{"compound": "HCl on a Si(100)-(2×1) slab whose dimers each hold one OH and one H, with all OH on the same side of the row", "system": "coverage 0.85 per nm², intact", "method": "r2SCAN+rVV10", "remark": "not checked against measurements", "binding energy to the surface (negative if bound) [eV]": -0.53}
{"compound": "AlMe2Cl adsorbed on amorphous SiO2 with 4.1 OH per nm²", "system": "coverage 0.69 per nm², intact", "method": "r2SCAN+rVV10", "remark": "this method missed its lab check; one small patch, and a learned potential made the glass; counts from the monomer, though the vapour can be largely dimers; the surface is metastable, as it has a lower form", "binding energy to the surface (negative if bound) [eV]": -1.57}
{"compound": "Si(OEt)4 adsorbed on fluorinated α-Al2O3(0001), with 15.3 bridging F per nm²", "system": "coverage 0.73 per nm², intact", "method": "RPBE-D3//r2SCAN+rVV10", "remark": "not checked against measurements", "binding energy to the surface (negative if bound) [eV]": -0.67}
{"compound": "CHF₃ on hydroxylated m-HfO₂(1̄11) (2.3 terminal OH, 2.3 bridging OH, 2.3 H₂O per nm²)", "system": "coverage 0.76 per nm², intact", "method": "RPBE-D3//r2SCAN+rVV10", "remark": "not checked against measurements", "binding energy to the surface (negative if bound) [eV]": -0.33}